crystal & case & method & remark & result \\
\hline
gas-phase protolysis Ru(C2H5)Cp(CO)2 + PH3 → Ru(PH2)Cp(CO)2 + C2H6 & - & PW6B95-D3(BJ)//ωB97X-D3(BJ) & the same calculation in ωB97M-V missed its lab check on activation energies; part of the path wasn't followed, so the barrier may be higher & ΔH‡(298 K) relative to separated reactants on the singlet surface 187.8 kJ mol⁻¹ \\
gas-phase protolysis MoH2(EtCp)2 + HI → MoH2(EtCp)I + EtCpH & EtCpH: 1-ethylcyclopentadiene & PW6B95-D3(BJ)//ωB97X-D3(BJ) & the same calculation in ωB97M-V missed its lab check on activation energies & ΔH‡(298 K) relative to separated reactants on the singlet surface 167.4 kJ mol⁻¹ \\
homogeneous gas reaction MoOCl$_{3}$ + HI → Mo(OH)Cl$_{3}$I (addition route) & - & PW6B95-D3(BJ)//ωB97X-D3(BJ) & not checked against measurements & enthalpy of the doublet transition state relative to the separated reactants at 298 K 44.2 kJ mol⁻¹ \\
reaction of Nb(NH$_{2}$)F$_{4}$ with NH$_{3}$ to form Nb(NH$_{2}$)$_{2}$F$_{3}$ and HF in the gas phase & - & PBE0-D3(BJ)//ωB97X-D3(BJ) & the same calculation in ωB97M-V missed its lab check on activation energies; the saddle lies below the separated products & ΔH‡(298 K) relative to separated reactants on the singlet surface 49.6 kJ mol⁻¹ \\
silylation channel of the gas-phase TaBr$_{5}$ + Si$_{2}$Cl$_{6}$ reaction leading to Ta(SiCl$_{3}$)Br$_{4}$ + SiBrCl$_{3}$ & - & PBE0-D3(BJ)//ωB97X-D3(BJ) & not checked against measurements & ΔH‡(298 K) relative to separated reactants on the singlet surface 165.6 kJ mol⁻¹ \\
reaction of BBr$_{3}$ with CH$_{3}$CH$_{2}$OH to form BBr$_{2}$OCH$_{2}$CH$_{3}$ and HBr in the gas phase & - & PBE0-D3(BJ)//ωB97X-D3(BJ) & the same calculation in ωB97M-V missed its lab check on activation energies & ΔH‡(298 K) relative to separated reactants on the singlet surface -3.2 kJ mol⁻¹ \\
gas-phase abstraction reaction (EtCp)Rh(CO)2 + CH$_{3}$ → Rh(cyclo[C(CH$_{2}$CH$_{2}$)CHCHCHCH])(CO)$_{2}$ + CH$_{4}$ & - & ωB97M-V//ωB97X-D3(BJ) & this method missed its lab check on activation energies & enthalpy of the doublet transition state relative to the separated reactants at 298 K 53.7 kJ mol⁻¹ \\
gas-phase insertion Pt(CH3)3Cp + SiF2 → Pt(SiF2CH3)(CH3)2Cp & - & r2SCAN-D4//ωB97X-D3(BJ) & the same calculation in ωB97M-V missed its lab check on activation energies; spin-contaminated & ΔH‡(298 K) relative to separated reactants on the singlet surface 27.9 kJ mol⁻¹ \\
gas-phase reaction between Ti(CH$_{3}$)Cl$_{3}$ and CH$_{3}$ yielding Ti(CH$_{3}$)Cl$_{2}$ and CH$_{3}$Cl by abstraction & - & ωB97M-V//ωB97X-D3(BJ) & this method missed its lab check on activation energies & enthalpy of the doublet transition state relative to the separated reactants at 298 K 64.0 kJ mol⁻¹ \\
the gas-phase protolysis BCl(OH)2 + H2O → B(OH)3 + HCl & - & PBE0-D3(BJ)//ωB97X-D3(BJ) & the same calculation in ωB97M-V missed its lab check on activation energies & ΔH‡(298 K) relative to separated reactants on the singlet surface 40.6 kJ mol⁻¹ \\
gas-phase protolysis Cu(dmap)2 + CH3CH(CH3)OH → Cu(CH3CH(CH3)O)(dmap) + Hdmap & Hdmap: 1-dimethylamino-2-propanol, dmap: 1-dimethylamino-2-propoxide & ωB97M-V//ωB97X-D3(BJ) & this method missed its lab check on activation energies; the saddle lies below the separated products & enthalpy of the doublet transition state relative to the separated reactants at 298 K -14.2 kJ mol⁻¹ \\
the gas-phase ligand exchange NbH3Cp2 + AlCl3 → NbH2Cp2Cl + AlHCl2 & - & PW6B95-D3(BJ)//ωB97X-D3(BJ) & not checked against measurements; the saddle lies below the separated products & ΔH‡(298 K) relative to separated reactants on the singlet surface -15.0 kJ mol⁻¹ \\
ligand-exchange pathway from SiH$_{3}$N(CH$_{3}$)$_{2}$ + TiCl$_{4}$ to SiH$_{2}$ClN(CH$_{3}$)$_{2}$ + TiHCl$_{3}$ in the gas phase & - & PBE0-D3(BJ)//ωB97X-D3(BJ) & not checked against measurements; the saddle lies below the separated products & ΔH‡(298 K) relative to separated reactants on the singlet surface 37.6 kJ mol⁻¹ \\
reaction of SiF$_{4}$ with PH$_{3}$ to form PH$_{2}$SiF$_{3}$ and HF in the gas phase & - & PW6B95-D3(BJ)//ωB97X-D3(BJ) & the same calculation in ωB97M-V missed its lab check on activation energies & ΔH‡(298 K) relative to separated reactants on the singlet surface 228.6 kJ mol⁻¹ \\
vapor-phase reaction CpRu(CO)2Et + TiCl$_{4}$ ⟶ CpRu(CO)2Cl + Ti(C$_{2}$H$_{5}$)Cl$_{3}$ & - & r2SCAN-D4//ωB97X-D3(BJ) & not checked against measurements & ΔH‡(298 K) relative to separated reactants on the singlet surface 140.0 kJ mol⁻¹ \\
protolytic cleavage of a ligand from SnCl$_{4}$ by (CH$_{3}$)$_{3}$CNH$_{2}$ yielding Sn((CH$_{3}$)$_{3}$CNH)Cl$_{3}$ and HCl in the gas phase & - & PW6B95-D3(BJ)//ωB97X-D3(BJ) & the same calculation in ωB97M-V missed its lab check on activation energies; the saddle lies below the separated products & ΔH‡(298 K) relative to separated reactants on the singlet surface 38.5 kJ mol⁻¹ \\
reaction of SiH$_{3}$N(CH$_{3}$)$_{2}$ with CH$_{3}$SH to form SiH$_{3}$SCH$_{3}$ and HN(CH$_{3}$)$_{2}$ in the gas phase & - & PBE0-D3(BJ)//ωB97X-D3(BJ) & the same calculation in ωB97M-V missed its lab check on activation energies; part of the path wasn't followed, so the barrier may be higher & ΔH‡(298 K) relative to separated reactants on the singlet surface 47.6 kJ mol⁻¹ \\
reaction of IrF$_{6}$ with CH$_{3}$CH$_{2}$OH to form Ir(CH$_{3}$CH$_{2}$O)F$_{5}$ and HF in the gas phase & - & PW6B95-D3(BJ)//ωB97X-D3(BJ) & the same calculation in ωB97M-V missed its lab check on activation energies; strong spin-orbit coupling is left out & activation enthalpy ΔH‡ at 298 K (quartet pathway, relative to isolated reactants) 78.7 kJ mol⁻¹ \\
the gas-phase reaction MoOCl4 + SiH3OSiOSiH3 → MoO(SiCl(OSiH3)2)Cl3 & second reactant: a molecular model of a twofold Si, which is a silylene; surface modeled: silica & ωB97M-V//ωB97X-D3(BJ) & not checked against measurements & ΔH‡(298 K) relative to separated reactants on the singlet surface -50.9 kJ mol⁻¹ \\
gas-phase protolysis TiCp(OH)Cl2 + H2O → TiCp(OH)2Cl + HCl & - & PW6B95-D3(BJ)//ωB97X-D3(BJ) & the same calculation in ωB97M-V missed its lab check on activation energies; the saddle lies below the separated products & ΔH‡(298 K) relative to separated reactants on the singlet surface 30.5 kJ mol⁻¹ \\
the gas-phase insertion WF6 + SiHCl → W(SiHClF)F5 & - & r2SCAN-D4//ωB97X-D3(BJ) & the same calculation in ωB97M-V missed its lab check on activation energies & ΔH‡(298 K) relative to separated reactants on the singlet surface 11.7 kJ mol⁻¹ \\
reaction of SiH$_{3}$Br with H$_{2}$ to form SiH$_{4}$ and HBr in the gas phase & - & CCSD(T)//ωB97X-D3(BJ) & the same calculation in ωB97M-V missed its lab check on activation energies; its basis overbinds saddles with such heavy atoms, so the barrier is probably too low & ΔH‡(298 K) relative to separated reactants on the singlet surface 229.8 kJ mol⁻¹ \\
gas-phase addition Ir(Me-amd)(CO) + CH$_{3}$CH$_{2}$I = Ir(Me-amd)(C$_{2}$H$_{5}$)I(CO) & Me-amd: N,N'-dimethylacetamidinate & PW6B95-D3(BJ)//ωB97X-D3(BJ) & the same calculation in ωB97M-V missed its lab check on activation energies; backside and radical paths weren't searched & ΔH‡(298 K) relative to separated reactants on the singlet surface -58.3 kJ mol⁻¹ \\
gas-phase abstraction Ru(cymene)(tmm) + CH$_{3}$ → Ru(cyclo[C(CH(CH$_{2}$)(CH$_{3}$))CHCHC(CH$_{3}$)CHCH])(tmm) + CH$_{4}$ & cymene: p-cymene, tmm: trimethylenemethane & PBE0-D3(BJ)//ωB97X-D3(BJ) & the same calculation in ωB97M-V missed its lab check on activation energies & enthalpy of the doublet transition state relative to the separated reactants at 298 K 38.5 kJ mol⁻¹ \\